Relaxed structures from a DFT study of S substituting for Mo at the coincidence interface of tetragonal MoSi2(110) with Ru(0001)

They can include metastable forms and reference structures, such as a clean host or a free molecule. Learned potentials proposed many of the starting structures, and made any amorphous part.

A periodic cell (Mo41Ru76SSi84), relaxed in r2SCAN with the first 40 atoms held:
202
Lattice="11.2827 3.9183 0 2.2264 11.755 0 -0.1415 0.4858 22.0889" pbc="T T T"
Ru 4.517 6.763 18.339
Ru 7.718 11.385 18.328
Ru 2.118 11.882 18.348
Ru 8.414 4.146 18.404
Ru 5.794 4.339 18.433
Ru 3.049 4.601 18.406
Ru 10.044 6.391 18.44
Ru 10.327 11.201 18.42
Ru 9.198 13.716 18.431
Ru 4.152 2.087 18.53
Ru 1.459 2.294 18.458
Ru 1.868 7.049 18.457
Ru 11.603 8.72 18.48
Ru 8.821 8.961 18.473
Ru 7.291 6.722 18.571
Ru 6.128 9.218 18.63
Ru 3.401 9.275 18.559
Ru 4.854 11.588 18.589
Ru 11.992 13.379 18.613
Si 0.218 2.161 20.59
Si 4.746 4.825 20.564
Si 9.343 4.796 20.554
Si 2.537 6.048 20.6
Si 4.74 10 20.601
Si 9.266 10.03 20.606
Si 9.257 12.56 20.561
Mo 2.497 3.477 20.746
Mo 4.809 7.426 20.72
Si 2.464 8.647 20.668
Si 7.117 8.63 20.689
Mo 2.495 11.251 20.725
Mo 6.958 11.342 20.727
Mo 11.532 11.267 20.733
Si 4.717 12.712 20.682
Si 4.84 2.19 20.785
Mo 7.038 3.479 20.784
Si 7.064 5.976 20.786
Mo 9.29 7.379 20.767
Si 11.446 14.008 20.783
Si 11.501 8.676 20.881
Si 3.805 6.279 0.834
Si 6.029 10.189 0.843
Si 3.759 11.48 0.845
Si 8.27 11.491 0.839
Si 1.534 2.35 0.871
Si 6.076 2.362 0.9
Si 3.791 3.654 0.857
Si 8.317 3.651 0.865
Mo 1.544 4.966 0.88
Mo 6.046 4.968 0.893
Mo 10.575 4.955 0.894
Si 8.319 6.268 0.883
Si 1.515 7.566 0.861
Si 6.045 7.577 0.86
Si 10.529 7.559 0.916
Mo 3.787 8.872 0.87
Mo 8.289 8.893 0.875
Si 10.555 10.191 0.86
Mo 6.015 12.803 0.877
Mo 10.543 12.779 0.884
Si 12.817 14.102 0.874
Si 0.406 1.702 3.127
Mo 2.673 3.023 3.139
Mo 7.194 3.016 3.147
Si 4.94 4.332 3.138
Si 9.461 4.331 3.135
Si 2.66 5.625 3.123
Si 7.17 5.625 3.133
Mo 4.922 6.939 3.137
Mo 9.437 6.941 3.149
Si 2.672 8.25 3.119
Si 7.188 8.257 3.127
Si 11.713 8.254 3.131
Si 4.903 9.544 3.116
Si 9.42 9.55 3.129
Mo 2.654 10.853 3.14
Mo 7.168 10.86 3.138
Mo 11.687 10.854 3.141
Si 4.915 12.17 3.132
Si 9.433 12.164 3.135
Si 7.145 13.464 3.134
Si 11.666 13.454 3.125
Si 1.561 2.386 5.405
Si 6.088 2.396 5.408
Si 3.801 3.684 5.401
Si 8.318 3.687 5.395
Mo 1.549 4.994 5.39
Mo 6.064 5.003 5.399
Mo 10.576 5.001 5.399
Si 3.822 6.319 5.361
Si 8.331 6.309 5.41
Si 1.526 7.599 5.396
Si 6.041 7.6 5.395
Si 10.556 7.593 5.393
Mo 3.792 8.91 5.393
Mo 8.32 8.907 5.392
Si 6.061 10.236 5.391
Si 10.585 10.223 5.42
Si 3.776 11.524 5.387
Si 8.287 11.521 5.397
Mo 6.034 12.847 5.396
Mo 10.563 12.822 5.404
Si 12.828 14.147 5.389
Mo 7.206 3.074 7.645
Si 2.728 5.612 7.564
Si 11.716 8.222 7.573
Si 7.216 8.3 7.605
Si 4.931 9.597 7.64
Mo 2.67 10.896 7.636
Mo 7.176 10.893 7.616
Si 11.674 13.495 7.63
Si 0.448 1.739 7.709
Mo 2.688 3.048 7.665
Si 4.945 4.355 7.698
Si 9.47 4.37 7.684
Si 7.186 5.662 7.67
Mo 4.912 6.96 7.662
Mo 9.493 6.984 7.713
Si 2.677 8.303 7.663
Si 9.442 9.585 7.685
Mo 11.719 10.848 7.702
Si 4.938 12.203 7.668
Si 9.43 12.197 7.666
Si 7.164 13.495 7.651
S 1.707 5.782 9.678
Si 6.114 7.731 9.743
Mo 3.82 9.014 9.845
Mo 8.269 8.982 9.841
Mo 10.578 12.871 9.83
Si 8.387 14.077 9.822
Si 12.745 14.266 9.806
Mo 6.063 5.049 9.887
Mo 10.621 5.003 9.884
Si 3.84 11.513 9.897
Mo 6.06 12.886 9.878
Si 3.925 3.643 10.042
Si 8.283 6.262 10.007
Si 10.364 10.467 9.958
Si 8.183 11.546 10.047
Si 1.576 2.45 10.059
Si 8.336 3.765 10.114
Si 10.319 7.641 10.122
Si 6.064 10.276 10.09
Si 4.023 6.553 10.187
Si 1.616 7.93 10.201
Ru 5.568 2.824 12.006
Ru 11.457 7.02 12.023
Ru 10.221 9.481 12.05
Ru 2.879 2.97 12.092
Ru 4.342 5.213 12.121
Ru 8.709 7.258 12.144
Ru 5.933 7.452 12.125
Ru 2.089 10.193 12.107
Ru 3.593 12.446 12.061
Ru 7.208 5.019 12.231
Ru 1.664 5.451 12.189
Ru 3.197 7.728 12.219
Ru 7.471 9.81 12.215
Ru 4.786 9.987 12.204
Ru 11.707 11.869 12.225
Ru 9.117 12.078 12.202
Ru 10.571 14.279 12.211
Ru 9.832 4.811 12.289
Ru 6.337 12.153 12.268
Ru 2.968 4.532 14.236
Ru 4.538 6.809 14.248
Ru 11.539 8.66 14.226
Ru 2.166 11.771 14.246
Ru 4.195 2.071 14.252
Ru 1.474 2.28 14.264
Ru 5.752 4.343 14.272
Ru 10.023 6.438 14.26
Ru 7.27 6.638 14.255
Ru 1.796 7.012 14.284
Ru 8.803 8.881 14.286
Ru 6.065 9.071 14.26
Ru 3.356 9.311 14.298
Ru 10.348 11.086 14.254
Ru 7.636 11.349 14.32
Ru 4.872 11.573 14.284
Ru 11.934 13.428 14.263
Ru 9.124 13.673 14.255
Ru 8.441 4.124 14.354
Ru 2.89 2.985 16.343
Ru 9.891 4.855 16.298
Ru 4.429 5.218 16.273
Ru 3.245 7.745 16.347
Ru 11.781 11.846 16.337
Ru 9.087 12.084 16.285
Ru 5.593 2.769 16.37
Ru 7.156 5.108 16.387
Ru 1.694 5.462 16.376
Ru 11.455 7.115 16.374
Ru 8.708 7.317 16.353
Ru 5.972 7.531 16.39
Ru 10.247 9.56 16.381
Ru 7.489 9.761 16.372
Ru 4.783 9.993 16.375
Ru 2.058 10.209 16.383
Ru 6.306 12.262 16.383
Ru 3.594 12.465 16.356
Ru 10.634 14.279 16.376

A periodic cell (Mo41Ru76SSi84), relaxed in r2SCAN with the first 40 atoms held:
202
Lattice="11.2827 3.9183 0 2.2264 11.755 0 -0.1415 0.4858 22.0889" pbc="T T T"
Ru 4.517 6.763 18.339
Ru 7.718 11.385 18.328
Ru 2.118 11.882 18.348
Ru 8.414 4.146 18.404
Ru 5.794 4.339 18.433
Ru 3.049 4.601 18.406
Ru 10.044 6.391 18.44
Ru 10.327 11.201 18.42
Ru 9.198 13.716 18.431
Ru 4.152 2.087 18.53
Ru 1.459 2.294 18.458
Ru 1.868 7.049 18.457
Ru 11.603 8.72 18.48
Ru 8.821 8.961 18.473
Ru 7.291 6.722 18.571
Ru 6.128 9.218 18.63
Ru 3.401 9.275 18.559
Ru 4.854 11.588 18.589
Ru 11.992 13.379 18.613
Si 0.218 2.161 20.59
Si 4.746 4.825 20.564
Si 9.343 4.796 20.554
Si 2.537 6.048 20.6
Si 4.74 10 20.601
Si 9.266 10.03 20.606
Si 9.257 12.56 20.561
Mo 2.497 3.477 20.746
Mo 4.809 7.426 20.72
Si 2.464 8.647 20.668
Si 7.117 8.63 20.689
Mo 2.495 11.251 20.725
Mo 6.958 11.342 20.727
Mo 11.532 11.267 20.733
Si 4.717 12.712 20.682
Si 4.84 2.19 20.785
Mo 7.038 3.479 20.784
Si 7.064 5.976 20.786
Mo 9.29 7.379 20.767
Si 11.446 14.008 20.783
Si 11.501 8.676 20.881
Si 3.81 6.234 0.834
Si 6.034 10.143 0.84
Si 3.764 11.433 0.845
Si 8.274 11.444 0.841
Si 1.537 2.304 0.868
Si 6.082 2.316 0.895
Si 3.794 3.61 0.858
Si 8.322 3.606 0.865
Mo 1.548 4.922 0.884
Mo 6.048 4.922 0.891
Mo 10.577 4.907 0.892
Si 8.324 6.222 0.883
Si 1.522 7.52 0.862
Si 6.048 7.529 0.863
Si 10.536 7.512 0.917
Mo 3.79 8.827 0.871
Mo 8.292 8.847 0.873
Si 10.56 10.143 0.857
Mo 10.548 12.733 0.881
Mo 6.018 12.758 0.873
Si 12.822 14.055 0.873
Si 0.414 1.614 3.126
Mo 2.683 2.932 3.137
Mo 7.202 2.93 3.143
Si 4.946 4.246 3.136
Si 9.469 4.242 3.136
Si 2.671 5.538 3.138
Si 7.177 5.537 3.131
Mo 4.931 6.851 3.14
Mo 9.445 6.852 3.148
Si 2.686 8.163 3.121
Si 7.193 8.169 3.123
Si 11.722 8.163 3.137
Si 4.914 9.455 3.12
Si 9.427 9.461 3.127
Mo 2.664 10.765 3.14
Mo 7.175 10.771 3.135
Mo 11.697 10.766 3.139
Si 4.926 12.081 3.121
Si 9.441 12.076 3.129
Si 7.153 13.373 3.118
Si 11.676 13.369 3.125
Si 1.571 2.261 5.399
Si 6.108 2.269 5.377
Si 3.811 3.558 5.404
Si 8.327 3.554 5.411
Mo 1.567 4.857 5.397
Mo 6.078 4.864 5.397
Mo 10.596 4.857 5.4
Si 3.826 6.182 5.39
Si 8.34 6.176 5.394
Si 1.549 7.473 5.381
Si 6.05 7.473 5.388
Si 10.573 7.466 5.404
Mo 3.806 8.795 5.4
Mo 8.322 8.79 5.389
Si 6.073 10.105 5.412
Si 10.598 10.097 5.39
Si 3.781 11.387 5.377
Si 8.299 11.389 5.398
Mo 6.051 12.711 5.385
Mo 10.567 12.709 5.394
Si 12.847 14.018 5.401
Mo 4.945 6.801 7.642
Mo 9.477 6.788 7.636
Si 7.232 8.117 7.61
Si 11.726 8.117 7.65
Si 9.459 9.411 7.627
Mo 11.727 10.728 7.606
Si 4.904 12.066 7.556
Si 11.691 13.321 7.628
Si 7.171 13.396 7.566
Si 0.45 1.596 7.713
Mo 2.696 2.893 7.668
Mo 7.194 2.876 7.685
Si 4.952 4.2 7.689
Si 9.494 4.199 7.675
Si 2.683 5.496 7.681
Si 7.214 5.484 7.666
Si 2.696 8.109 7.665
Si 4.959 9.423 7.701
Mo 2.728 10.745 7.709
Mo 7.177 10.738 7.668
Si 9.463 12.015 7.66
S 6.691 12.309 9.653
Si 6.173 7.321 9.754
Mo 8.385 8.731 9.812
Si 10.664 10.067 9.787
Mo 10.606 12.613 9.832
Si 12.75 13.896 9.844
Mo 1.543 4.81 9.881
Mo 6.096 4.845 9.866
Mo 10.632 4.825 9.89
Si 10.545 7.472 9.873
Mo 3.829 8.686 9.872
Si 3.85 3.628 10.008
Si 8.396 3.641 10.013
Si 3.79 6.167 9.985
Si 1.632 2.258 10.063
Si 8.369 6.112 10.089
Si 1.593 7.378 10.128
Si 8.601 13.948 10.072
Si 6.137 9.682 10.179
Si 3.599 11.151 10.169
Si 8.517 11.153 10.188
Ru 11.411 7.09 12.016
Ru 1.394 0.799 12.057
Ru 5.532 2.92 12.067
Ru 2.853 3.087 12.079
Ru 5.911 7.606 12.135
Ru 10.232 9.594 12.093
Ru 4.819 10.117 12.104
Ru 2.102 10.284 12.093
Ru 10.577 14.324 12.149
Ru 7.209 5.107 12.23
Ru 4.404 5.326 12.16
Ru 8.71 7.34 12.184
Ru 3.219 7.748 12.244
Ru 7.54 9.883 12.196
Ru 11.768 11.933 12.218
Ru 9.133 12.158 12.236
Ru 6.341 12.332 12.188
Ru 9.809 4.92 12.285
Ru 1.724 5.599 12.269
Ru 4.183 2.146 14.237
Ru 11.554 8.723 14.231
Ru 10.375 11.168 14.248
Ru 4.898 11.642 14.244
Ru 2.163 11.831 14.248
Ru 1.464 2.341 14.264
Ru 8.443 4.174 14.333
Ru 5.774 4.41 14.3
Ru 2.987 4.596 14.262
Ru 10.038 6.5 14.267
Ru 7.271 6.713 14.26
Ru 4.562 6.88 14.256
Ru 8.827 8.938 14.29
Ru 6.073 9.166 14.253
Ru 3.362 9.369 14.265
Ru 7.607 11.441 14.277
Ru 11.936 13.495 14.264
Ru 9.135 13.747 14.266
Ru 1.808 7.112 14.353
Ru 2.892 3.012 16.344
Ru 9.889 4.89 16.295
Ru 4.441 5.259 16.279
Ru 9.082 12.116 16.274
Ru 3.602 12.494 16.349
Ru 5.59 2.801 16.375
Ru 7.167 5.146 16.395
Ru 1.7 5.497 16.377
Ru 11.461 7.145 16.38
Ru 8.717 7.356 16.358
Ru 5.975 7.578 16.393
Ru 3.265 7.793 16.359
Ru 10.255 9.6 16.381
Ru 7.499 9.807 16.354
Ru 4.784 10.04 16.362
Ru 2.062 10.241 16.38
Ru 11.771 11.898 16.352
Ru 6.306 12.301 16.383
Ru 10.635 14.319 16.377

A periodic cell (Mo41Ru76SSi84), relaxed in r2SCAN with the first 40 atoms held:
202
Lattice="11.2827 3.9183 0 2.2264 11.755 0 -0.1415 0.4858 22.0889" pbc="T T T"
Ru 4.517 6.763 18.339
Ru 7.718 11.385 18.328
Ru 2.118 11.882 18.348
Ru 8.414 4.146 18.404
Ru 5.794 4.339 18.433
Ru 3.049 4.601 18.406
Ru 10.044 6.391 18.44
Ru 10.327 11.201 18.42
Ru 9.198 13.716 18.431
Ru 4.152 2.087 18.53
Ru 1.459 2.294 18.458
Ru 1.868 7.049 18.457
Ru 11.603 8.72 18.48
Ru 8.821 8.961 18.473
Ru 7.291 6.722 18.571
Ru 6.128 9.218 18.63
Ru 3.401 9.275 18.559
Ru 4.854 11.588 18.589
Ru 11.992 13.379 18.613
Si 0.218 2.161 20.59
Si 4.746 4.825 20.564
Si 9.343 4.796 20.554
Si 2.537 6.048 20.6
Si 4.74 10 20.601
Si 9.266 10.03 20.606
Si 9.257 12.56 20.561
Mo 2.497 3.477 20.746
Mo 4.809 7.426 20.72
Si 2.464 8.647 20.668
Si 7.117 8.63 20.689
Mo 2.495 11.251 20.725
Mo 6.958 11.342 20.727
Mo 11.532 11.267 20.733
Si 4.717 12.712 20.682
Si 4.84 2.19 20.785
Mo 7.038 3.479 20.784
Si 7.064 5.976 20.786
Mo 9.29 7.379 20.767
Si 11.446 14.008 20.783
Si 11.501 8.676 20.881
Si 3.774 6.253 0.834
Si 5.999 10.162 0.838
Si 3.73 11.453 0.847
Si 8.239 11.463 0.843
Si 1.503 2.324 0.864
Si 6.043 2.335 0.893
Si 3.759 3.628 0.861
Si 8.285 3.624 0.864
Mo 1.513 4.939 0.888
Mo 6.012 4.94 0.889
Mo 10.542 4.927 0.887
Si 8.289 6.244 0.882
Si 1.485 7.538 0.863
Si 10.5 7.534 0.917
Si 6.012 7.55 0.864
Mo 3.753 8.844 0.87
Mo 8.256 8.866 0.876
Si 10.524 10.163 0.856
Mo 5.983 12.776 0.877
Mo 10.51 12.752 0.879
Si 12.788 14.074 0.871
Si 0.348 1.651 3.119
Mo 2.612 2.97 3.141
Mo 7.133 2.969 3.138
Si 4.877 4.284 3.134
Si 9.405 4.28 3.112
Si 2.599 5.577 3.143
Si 7.109 5.579 3.128
Mo 4.863 6.888 3.14
Mo 9.378 6.889 3.148
Si 2.616 8.2 3.12
Si 7.13 8.205 3.124
Si 11.65 8.203 3.139
Si 4.845 9.493 3.123
Si 9.362 9.495 3.133
Mo 2.595 10.803 3.135
Mo 7.109 10.806 3.14
Mo 11.628 10.803 3.141
Si 4.858 12.116 3.125
Si 9.373 12.114 3.128
Si 7.086 13.411 3.134
Si 11.608 13.404 3.12
Si 1.485 2.321 5.389
Si 5.994 2.32 5.4
Si 3.7 3.61 5.406
Si 8.212 3.607 5.359
Mo 1.46 4.914 5.404
Mo 5.977 4.922 5.396
Mo 10.498 4.917 5.386
Si 3.716 6.236 5.383
Si 8.244 6.235 5.404
Si 1.44 7.526 5.391
Si 5.95 7.53 5.392
Si 10.478 7.517 5.428
Mo 3.704 8.849 5.397
Mo 8.235 8.829 5.401
Si 5.98 10.16 5.401
Si 10.496 10.154 5.399
Si 3.702 11.445 5.39
Si 8.206 11.446 5.395
Mo 5.952 12.77 5.393
Mo 10.469 12.763 5.388
Si 12.742 14.064 5.383
Si 9.371 4.19 7.541
Si 0.365 1.615 7.575
Si 4.825 4.274 7.65
Mo 4.811 6.869 7.623
Si 7.103 8.202 7.619
Mo 7.073 10.806 7.632
Mo 11.59 10.794 7.642
Si 7.035 13.404 7.635
Si 11.573 13.4 7.646
Mo 2.521 2.938 7.713
Mo 7.101 2.988 7.653
Si 2.547 5.565 7.689
Si 7.058 5.584 7.669
Mo 9.361 6.835 7.709
Si 2.569 8.177 7.665
Si 11.582 8.172 7.704
Si 4.835 9.486 7.66
Si 9.322 9.492 7.653
Mo 2.574 10.778 7.652
Si 4.823 12.087 7.708
Si 9.324 12.113 7.661
S 9.721 5.119 9.672
Si 5.894 7.607 9.722
Si 10.399 10.308 9.827
Mo 10.444 12.779 9.831
Si 8.171 13.933 9.806
Si 3.715 3.688 9.941
Mo 1.399 4.932 9.891
Mo 5.885 4.97 9.859
Mo 3.707 8.822 9.863
Mo 8.169 8.857 9.851
Mo 5.93 12.792 9.876
Si 12.704 13.9 9.883
Si 1.476 7.472 10.044
Si 5.969 10.186 10.012
Si 3.601 11.338 9.982
Si 7.934 3.613 10.132
Si 3.646 6.263 10.082
Si 10.372 7.791 10.077
Si 8.128 11.452 10.129
Si 1.559 2.374 10.182
Si 7.925 6.366 10.213
Ru 5.663 2.881 12.039
Ru 11.493 7.129 12.05
Ru 10.311 9.559 12.041
Ru 3.693 12.513 12.017
Ru 2.97 3.052 12.099
Ru 6.019 7.546 12.143
Ru 2.177 10.251 12.079
Ru 9.98 4.894 12.188
Ru 7.251 5.062 12.21
Ru 4.47 5.298 12.209
Ru 8.799 7.339 12.192
Ru 3.285 7.734 12.244
Ru 7.544 9.875 12.195
Ru 4.856 10.052 12.156
Ru 11.803 11.919 12.182
Ru 9.178 12.124 12.232
Ru 10.678 14.306 12.175
Ru 1.819 5.58 12.279
Ru 6.431 12.239 12.276
Ru 4.249 2.119 14.247
Ru 10.097 6.463 14.248
Ru 11.607 8.716 14.241
Ru 6.122 9.134 14.244
Ru 10.426 11.143 14.248
Ru 2.228 11.816 14.217
Ru 9.202 13.726 14.243
Ru 1.515 2.335 14.267
Ru 8.545 4.18 14.275
Ru 5.811 4.38 14.301
Ru 3.039 4.569 14.282
Ru 7.338 6.678 14.261
Ru 4.613 6.867 14.264
Ru 1.852 7.101 14.343
Ru 8.867 8.937 14.278
Ru 3.412 9.345 14.292
Ru 7.69 11.391 14.337
Ru 4.934 11.613 14.263
Ru 12.002 13.474 14.26
Ru 9.927 4.876 16.288
Ru 4.476 5.247 16.288
Ru 8.753 7.343 16.349
Ru 9.126 12.115 16.281
Ru 3.621 12.487 16.348
Ru 5.626 2.789 16.37
Ru 2.922 2.999 16.352
Ru 7.204 5.12 16.379
Ru 1.727 5.49 16.381
Ru 11.483 7.134 16.378
Ru 6.004 7.563 16.393
Ru 3.289 7.78 16.363
Ru 10.278 9.595 16.382
Ru 7.523 9.783 16.365
Ru 4.816 10.024 16.368
Ru 2.094 10.239 16.378
Ru 11.802 11.887 16.352
Ru 6.335 12.288 16.38
Ru 10.667 14.321 16.365

A periodic cell (Mo41Ru76SSi84), relaxed in r2SCAN with the first 40 atoms held:
202
Lattice="11.2827 3.9183 0 2.2264 11.755 0 -0.1415 0.4858 22.0889" pbc="T T T"
Ru 4.517 6.763 18.339
Ru 7.718 11.385 18.328
Ru 2.118 11.882 18.348
Ru 8.414 4.146 18.404
Ru 5.794 4.339 18.433
Ru 3.049 4.601 18.406
Ru 10.044 6.391 18.44
Ru 10.327 11.201 18.42
Ru 9.198 13.716 18.431
Ru 4.152 2.087 18.53
Ru 1.459 2.294 18.458
Ru 1.868 7.049 18.457
Ru 11.603 8.72 18.48
Ru 8.821 8.961 18.473
Ru 7.291 6.722 18.571
Ru 6.128 9.218 18.63
Ru 3.401 9.275 18.559
Ru 4.854 11.588 18.589
Ru 11.992 13.379 18.613
Si 0.218 2.161 20.59
Si 4.746 4.825 20.564
Si 9.343 4.796 20.554
Si 2.537 6.048 20.6
Si 4.74 10 20.601
Si 9.266 10.03 20.606
Si 9.257 12.56 20.561
Mo 2.497 3.477 20.746
Mo 4.809 7.426 20.72
Si 2.464 8.647 20.668
Si 7.117 8.63 20.689
Mo 2.495 11.251 20.725
Mo 6.958 11.342 20.727
Mo 11.532 11.267 20.733
Si 4.717 12.712 20.682
Si 4.84 2.19 20.785
Mo 7.038 3.479 20.784
Si 7.064 5.976 20.786
Mo 9.29 7.379 20.767
Si 11.446 14.008 20.783
Si 11.501 8.676 20.881
Si 3.798 6.258 0.835
Si 6.022 10.169 0.84
Si 3.753 11.459 0.847
Si 8.264 11.471 0.839
Si 1.526 2.329 0.867
Si 6.068 2.341 0.896
Si 3.783 3.635 0.857
Si 8.311 3.631 0.865
Mo 1.538 4.946 0.88
Mo 6.036 4.948 0.885
Mo 10.567 4.934 0.886
Si 8.312 6.248 0.88
Si 1.51 7.546 0.861
Si 10.525 7.539 0.915
Si 6.037 7.555 0.861
Mo 3.78 8.852 0.865
Mo 8.281 8.872 0.869
Si 10.548 10.169 0.857
Mo 6.007 12.783 0.873
Mo 10.536 12.758 0.876
Si 12.812 14.081 0.872
Si 0.395 1.663 3.124
Mo 2.66 2.983 3.136
Mo 7.18 2.982 3.134
Si 4.924 4.293 3.135
Si 9.45 4.29 3.128
Si 2.646 5.59 3.136
Si 7.157 5.584 3.126
Mo 4.909 6.897 3.133
Mo 9.422 6.901 3.14
Si 2.663 8.212 3.117
Si 7.171 8.216 3.116
Si 11.698 8.214 3.135
Si 4.892 9.505 3.118
Si 9.407 9.51 3.119
Mo 2.641 10.813 3.134
Mo 7.156 10.82 3.131
Mo 11.676 10.814 3.129
Si 4.902 12.129 3.126
Si 9.422 12.13 3.133
Si 7.132 13.424 3.127
Si 11.656 13.418 3.118
Si 1.543 2.336 5.398
Si 6.064 2.335 5.386
Si 3.767 3.628 5.401
Si 8.309 3.623 5.382
Mo 1.518 4.947 5.394
Mo 6.044 4.932 5.395
Mo 10.565 4.937 5.385
Si 8.312 6.243 5.39
Si 3.788 6.252 5.383
Si 6.02 7.541 5.383
Si 10.542 7.538 5.394
Si 1.511 7.555 5.376
Mo 3.78 8.858 5.384
Mo 8.289 8.857 5.377
Si 6.047 10.18 5.396
Si 10.558 10.173 5.381
Si 3.763 11.466 5.385
Si 8.272 11.467 5.392
Mo 6.023 12.776 5.384
Mo 10.539 12.777 5.377
Si 12.807 14.084 5.417
Mo 2.646 2.988 7.649
Mo 7.178 2.996 7.644
Mo 4.897 6.902 7.635
Mo 9.433 6.874 7.64
Si 2.645 8.211 7.648
Si 7.191 8.214 7.603
Si 4.915 9.513 7.646
Si 9.398 9.495 7.612
Mo 2.678 10.822 7.631
Mo 11.676 10.806 7.634
Si 9.443 12.146 7.613
Si 7.118 13.428 7.621
Si 0.411 1.67 7.677
Si 4.904 4.301 7.654
Si 9.456 4.276 7.664
Si 2.637 5.583 7.686
Si 7.168 5.595 7.66
Si 11.673 8.184 7.653
Mo 7.183 10.845 7.676
Si 4.905 12.139 7.678
Si 11.629 13.399 7.735
Si 6.01 2.363 9.72
Si 6.073 7.559 9.743
Si 10.526 10.132 9.722
Mo 8.299 8.845 9.821
Si 12.768 14.06 9.768
Mo 1.477 4.882 9.886
Mo 10.606 4.893 9.88
Mo 6.024 4.991 9.869
Si 10.457 7.567 9.928
Mo 3.787 8.85 9.857
Si 3.786 11.378 9.948
Mo 6.018 12.858 9.876
Si 1.537 2.319 10.027
Si 3.794 3.693 9.96
Si 8.289 6.242 10.012
Si 3.783 6.277 10.026
Si 6.012 10.096 10.032
Si 8.294 3.793 10.053
Si 1.623 7.42 10.062
Si 8.023 11.351 10.228
S 10.485 12.754 10.595
Ru 5.58 2.841 11.947
Ru 11.438 7.048 12.004
Ru 10.261 9.552 11.98
Ru 2.107 10.234 12.044
Ru 3.617 12.492 12.05
Ru 2.879 3.026 12.064
Ru 7.22 5.059 12.209
Ru 4.408 5.266 12.169
Ru 8.727 7.293 12.151
Ru 5.942 7.52 12.152
Ru 3.23 7.72 12.222
Ru 7.5 9.826 12.197
Ru 4.799 10.031 12.169
Ru 11.814 11.858 12.167
Ru 9.07 12.07 12.239
Ru 10.573 14.36 12.17
Ru 9.835 4.862 12.288
Ru 1.756 5.554 12.28
Ru 6.369 12.206 12.281
Ru 4.21 2.099 14.246
Ru 11.559 8.703 14.225
Ru 2.17 11.791 14.232
Ru 1.479 2.313 14.251
Ru 5.777 4.356 14.274
Ru 2.998 4.548 14.267
Ru 10.047 6.472 14.26
Ru 7.292 6.67 14.253
Ru 4.56 6.84 14.257
Ru 8.838 8.91 14.267
Ru 6.07 9.112 14.261
Ru 3.358 9.334 14.272
Ru 10.384 11.117 14.26
Ru 4.888 11.595 14.278
Ru 11.951 13.455 14.267
Ru 9.139 13.71 14.276
Ru 8.45 4.159 14.359
Ru 1.828 7.077 14.36
Ru 7.63 11.361 14.361
Ru 2.898 2.99 16.343
Ru 9.904 4.874 16.297
Ru 4.448 5.231 16.278
Ru 9.096 12.097 16.287
Ru 3.597 12.478 16.345
Ru 5.594 2.785 16.377
Ru 7.165 5.124 16.39
Ru 1.705 5.474 16.381
Ru 11.465 7.129 16.372
Ru 8.724 7.34 16.352
Ru 5.981 7.55 16.389
Ru 3.269 7.774 16.362
Ru 10.256 9.575 16.385
Ru 7.5 9.765 16.371
Ru 4.782 10.011 16.371
Ru 2.069 10.226 16.384
Ru 11.781 11.872 16.351
Ru 6.306 12.28 16.39
Ru 10.644 14.302 16.378
